Q: What does DFT-r2SCAN give for F_O in a-InGaZnO4 (Fermi level at the conduction band edge, reference states ½F2 and ½O2, oxygen site with original nearest neighbors Ga (1.83 Å) and Zn (1.93, 1.96 Å)) (remark: a learned potential made the glass; not checked against measurements; one site in one model; the ion has left its site, so it's more like an interstitial near a neutral vacancy)?
A: The formation energy (charge -1) is 0.74 eV.